Computed values

When a Si dangling bond (backed by three Si, a centre of the Pb family) with added H near the interface of interface between SiO2 and Si(110) (0.8 Å from interface 2 on the Si side) is calculated with HSE (remark: one site in one model; a lower structure may be missing; this method missed its lab check), the binding energy (positive if bound) relative to interstitial H 7.7 Å into the Si (Fermi level at the VBM of Si) is 1.80 eV, the binding energy (positive if bound) relative to interstitial H 7.7 Å into the Si (Fermi level at mid-gap of Si) is 2.53 eV and the binding energy (positive if bound) relative to interstitial H 7.7 Å into the Si (Fermi level at the CBM of Si) is 2.41 eV.